{"formula": "α-cristobalite SiO2(101) at a coverage of 4.9 NH2 nm⁻²", "case": "band of the C-C stretch of CH3 bonded to C (mixed with the N-C stretch of CH2 bonded to C and N; the lower in wavenumber of 2 such; 2 modes per cell) at the reacting site after the step N-H* + Hf(NEtMe)4 → N-Hf(NEtMe)3* + HNEtMe, 1.6 nm² cell", "xc": "r2SCAN+rVV10", "remark": "one of several forms of this termination; the product may have lower forms", "mean length of the stretching bonds [Å]": 1.530, "Cartesian force constant between the bond's two atoms (along the bond) [eV/Å²]": 16.7, "share of the named motion in the band [%]": 32}